First-principles data

Formula; Space group; System; Theory; Remark; Total spin moment per cell [μB]; Maximum local spin moment [μB]
chalcopyrite MgSiAs2; -; Rh-for-Mg substitution, 1-in-16 replacement; DFT-PBEsol; -; 1; 0.346
Rb2NaP; #194; neutral Rb vacancy, cell size N_atoms = 32; TM; -; 0.999; 0.063
Ga3Al4N7; #12; neutral Al vacancy (site 1 of 2), cell size N_atoms = 42; BEEF-vdW; doubtful: the moment doesn't fit the electron count, so bands are partly filled on this k-mesh; 2.01; 0.157
Na3Ag3Mn3Te5S; #143; two solute atoms far from each other; HLE17; not the ground state; 30; 4.498
Ac2VAlO6; #225; Cd-for-Al substitution, 1-in-4 replacement; r2SCAN+rVV10; -; 7; 1.903
Cs2MgPb; #63; neutral Cs vacancy, cell size N_atoms = 32; r2SCAN+rVV10; -; 1; 0.075
AgAlS2; #156; Zr-for-Ag substitution, 1-in-9 replacement; DFT-r2SCAN; -; 3; 0.983
ZrMo2VS8; #44; Sc-for-Mo substitution, 1-in-4 replacement; HSE06+D3(BJ); -; 4.952; 1.103
CuBC4N4; P-43m; Sn substituting for B, 1 in 4; DFT-PBEsol; -; 1; 0.036
Zn4S2SeTe; I-4; Sb substituting for Se, 1 in 5; DFT (LDA); -; 0.930; 0.174
ordered GaP0.75Sb0.25; #160; neutral Ga-on-P antisite defect (site 2 of 3), cell size N_atoms = 32; MS0; doubtful; 0.224; 0.051
BaTiAs2O8; #147; N-for-O substitution (4-fold site), 1-in-24 replacement; rVV10; -; 1; 0.537
CuFeSe2; #111; Pt-for-Cu substitution (6-fold site), 1-in-8 replacement; LMBJ; doubtful; 0.001; 3.362
wurtzite ZnTe; P63mc; Fe substituting for Zn, 25% Fe; r2SCAN+rVV10; -; 3.929; 3.459
Ga7P3As4; #160; neutral Ga vacancy (site 5 of 7), cell size N_atoms = 42; DFT-r2SCAN; doubtful: the moment doesn't fit the electron count, so bands are partly filled on this k-mesh; 1.875; 0.370
MoO3-II; -; Ag-for-Mo substitution, 1-in-8 replacement; r2SCAN+rVV10; -; 3; 1.745